Calculations on Zr on Al's site in NiAl in Pm-3m with DFT (r2SCAN) (remark: not checked against measurements) yield a formation energy above that of the most favorable Zr site, at the Ni-rich extreme where the formation energy of a native defect falls to zero of 0.00 eV, a formation energy above that of the most favorable Zr site, at the Al-rich extreme where the formation energy of a native defect falls to zero of 0.00 eV and a formation energy above that of the most favorable Zr site, for chemical potentials at the middle of their allowed range of 0.00 eV.